When the reaction Mo(NH2)I4* → Mo(NH2)I3* + I* on Mo/N-terminated β-Mo2N(001) is calculated with r2SCAN+rVV10//rev-vdW-DF2 (remark: the same calculation in rev-vdW-DF2 missed its lab check; close to its periodic image, so may depend on the cell's size; may include the slab's own magnetism; no saddle, as the path falls straight to the products; the top lies below the separated reactants or products), the energy of the highest point on the proposed path relative to the adsorbed reactant is -0.10 eV.
When the reaction AlH2(Me-amd)* → AlH(Me-amd)* + H* on Al/Sc-terminated Al3Sc(111) (Me-amd: N,N'-dimethylacetamidinate) is calculated with RPBE//rev-vdW-DF2 (remark: no saddle, as the path falls straight to the products; the reactant is unbound in this method, so this means little; the top lies below the separated reactants or products), the energy of the highest point on the proposed path relative to the adsorbed reactant is -0.96 eV.
We ran r2SCAN+rVV10//rev-vdW-DF2 on the CH3CH(CH2)CH3 ligand dissociation Al(CH3CH(CH2)CH3)3* → Al(CH3CH(CH2)CH3)2* + CH3CH(CH2)CH3* on the Al/Ni-terminated (110) surface of NiAl at a CO precoverage of 7.3 nm⁻² (slab cell with a surface area of 1.64 nm²) (remark: the same calculation in rev-vdW-DF2 missed its lab check on clean surfaces' barriers; it may split as it lands; the barrier may be far too high, as the top wasn't joined to the reactant; no saddle, as the path falls straight to the products) and found that its energy of the highest point on the proposed path relative to the adsorbed reactant is 0.72 eV.
We ran rev-vdW-DF2 on Al(CH3)3_ad → Al(CH3)2_ad + CH3_ad on Ti-precovered Al3Ti(110) (Al-term., 17.9 Ti_ad/nm²) (slab cell with a surface area of 1.4 nm²) (remark: this method missed its lab check on clean surfaces' barriers; the surface itself rearranges; the program warned about an electronic state; an adsorbed state may be short-lived; it may split as it lands; no saddle was found on the path) and found that its energy of the highest point on the proposed path relative to the adsorbed reactant is 0.08 eV.
When the reaction AlH2(CH3)* → AlH2* + CH3* on Al/Ru-terminated RuAl(110) is calculated with optB88-vdW//rev-vdW-DF2 (remark: the same calculation in rev-vdW-DF2 missed its lab check; a bond is so stretched that an adsorbate may be little more than its pieces; the barrier may be far too high, as the path may not begin at the reactant's lowest pose; no saddle, as the path falls straight to the products), the energy of the highest point on the proposed path relative to the adsorbed reactant is 1.17 eV.
We ran RPBE//rev-vdW-DF2 on the reaction Si2H6* → 2 SiH3* on Ni/Si-terminated NiSi(111) precovered with 1.9 (EtCp) per nm² (slab cell with a surface area of 1.54 nm²) (remark: the barrier may be far too high, as the top wasn't joined to the reactant; no saddle, as the path falls straight to the products; the reactant is unbound in this method, so this means little) and found that its energy of the highest point on the proposed path relative to the adsorbed reactant is 0.97 eV.
We ran RPBE//rev-vdW-DF2 on H2(ads) → 2 H(ads) on the Rh(211) surface with a preadsorbed MeCp coverage of 2.2 nm⁻² (slab cell with a surface area of 1.78 nm²) (remark: an adsorbed state may be short-lived; it may split as it lands; no saddle, as the path falls straight to the products) and found that its energy of the highest point on the proposed path relative to the adsorbed reactant is 0.14 eV.
We ran rev-vdW-DF2 on the decomposition of surface-bound SiH2CH3 to surface-bound SiHCH3 and hydrogen adatom on Pt(111) (remark: this method missed its lab check; no saddle was found on the path; a reactant or product has no intact minimum; further bonds break past the saddle) and found that its energy of the highest point on the proposed path relative to the adsorbed reactant is 0.00 eV.
When the reaction Ru(chd)(CO)3* → Ru(chd)(CO)2* + CO* on Ru(10-11) (chd: 1,3-cyclohexadiene) is calculated with rev-vdW-DF2 (remark: this method missed its lab check; no saddle, as the path falls straight to the products), the energy of the highest point on the proposed path relative to the adsorbed reactant is 0.17 eV and the E_max of the proposed path vs. gas-phase reactant is -4.31 eV.
When N2O* → NO* + N* on Mo(110) precovered with 4.5 N(CH3)2/nm² (slab cell with a surface area of 1.12 nm²) is calculated with rev-vdW-DF2 (remark: this method missed its lab check on clean surfaces' barriers; an adsorbed state may be short-lived; it may split as it lands; the layer rearranges into a higher form than its reference, and a lower one may exist; no saddle, as the path falls straight to the products), the energy of the highest point on the proposed path relative to the adsorbed reactant is 0.24 eV.
When the reaction AlH2(Me-amd)* → AlH2* + Me-amd* on Al-terminated Ni2Al3(10-11) (Me-amd: N,N'-dimethylacetamidinate) is calculated with r2SCAN+rVV10//rev-vdW-DF2 (remark: the same calculation in rev-vdW-DF2 missed its lab check; the barrier may be far too high, as the path may not begin at the reactant's lowest pose; no saddle, as the path falls straight to the products), the energy of the highest point on the proposed path relative to the adsorbed reactant is 0.60 eV and the E_max of the proposed path vs. gas-phase reactant is -2.55 eV.
We ran RPBE//rev-vdW-DF2 on the reaction Al(C2H5)3* → Al(C2H5)2* + C2H5* on Al-terminated θ-CuAl2(001) precovered with 3.3 (Cp) per nm² (slab cell with a surface area of 1.83 nm²) (remark: the surface itself rearranges; the layer rearranges into a higher form than its reference, and a lower one may exist; the search may have missed a lower arrangement of the layer; the barrier may be far too high, as the top wasn't joined to the reactant; getting through the layer probably has a higher barrier; no saddle, as the path falls straight to the products; the reactant is unbound in this method, so this means little) and found that its energy of the highest point on the proposed path relative to the adsorbed reactant is 2.50 eV.
When the surface reaction WCl(ads) → W(ads) + Cl(ads) on tetragonal WSi2(112) (Si-terminated, O precoverage 14.5 nm⁻²) (slab cell with a surface area of 1.24 nm²) is calculated with rev-vdW-DF2 (remark: this method missed its lab check on clean surfaces' barriers; the surface itself rearranges; the layer rearranges into a higher form than its reference, and a lower one may exist; the layer has a lower arrangement that the search missed; the barrier may be too high, as the path starts above the reactants' lowest state; may include a further rebuilding of the surface; no saddle, and the path may rise further), the energy of the highest point on the proposed path relative to the adsorbed reactant is 1.14 eV.
We ran rev-vdW-DF2 on MoBr3(ads) → MoBr2(ads) + Br(ads) on tetragonal MoSi2(110) (Mo/Si termination) (remark: this method missed its lab check; no saddle, and the path may rise further; the top lies below the separated reactants or products) and found that its energy of the highest point on the proposed path relative to the adsorbed reactant is 0.07 eV.
We ran rev-vdW-DF2 on the reaction Zr(cyclo[CCHCHCHCH])(CH3)2(Cp)* → Zr(CH3)2(Cp)* + cyclo[CCHCHCHCH]* on Al-terminated D023-ZrAl3(110) (remark: this method missed its lab check; no saddle was found on the path) and found that its energy of the highest point on the proposed path relative to the adsorbed reactant is 0.17 eV.
We ran rev-vdW-DF2 on Ta(CH3)(NH3)Cl2* dissociation into Ta(CH3)Cl2* + NH3* on the nitrogen-terminated (10-11) surface of ε-TaN (remark: this method missed its lab check; no saddle was found on the path) and found that its energy of the highest point on the proposed path relative to the adsorbed reactant is 0.52 eV.
When the reaction Al(CH3)* → Al* + CH3* on Al/Co-terminated CoAl(110) precovered with 7.7 Al(CH3) per nm² (slab cell with a surface area of 0.91 nm²) is calculated with rev-vdW-DF2 (remark: this method missed its lab check on clean surfaces' barriers; no saddle, and the path may rise further), the energy of the highest point on the proposed path relative to the adsorbed reactant is 2.43 eV and the E_max(proposed path) − E(separately adsorbed products) is 0.50 eV.
We ran RPBE//rev-vdW-DF2 on the reaction SiHCl3* → SiCl3* + H* on Si-terminated C54-TiSi2(111) precovered with 1.7 C6H6 per nm² (1.82 nm² cell) (remark: an adsorbed state may be short-lived; no saddle, as the path falls straight to the products; the reactant is unbound in this method, so this means little) and found that its energy of the highest point on the proposed path relative to the adsorbed reactant is 0.22 eV.